Simulation summary

H2O adsorbed on Mo(110) precovered with 5.3 Cl per nm², 1.12 nm² cell / RPBE//rev-vdW-DF2 (remark: the same calculation in rev-vdW-DF2 missed its lab check on clean surfaces) / surface binding energy of the adsorbate, E_b (negative if bound): -0.09 eV / change in adsorbate binding energy from the clean surface (positive = weakened, negative = strengthened): 0.20 eV